Simulation summary

- hydrogenated amorphous silicon nitride (a-SiN:H, 20 at.% H, Si44N62H26 supercell), reaction Si-H + NH3 → Si-NH2 + H2 of one molecule with one Si-H bond, at one 1.48 Å bond picked for a low transition state, with the attacked Si bonded to H at 1.48, N at 1.72, N at 1.73 and N at 1.75 Å, and the leaving H to 1 Si, with the molecule beside it, before it reacts: r²SCAN+rVV10 (remark: the glass is a bond-switching model) distance from the attacked Si to the leaving H 1.53 Å, distance from the attacked Si to the molecule's N 2.02 Å, distance from the molecule's N to the transferred H 1.02 Å, distance from the leaving H to the transferred H 2.16 Å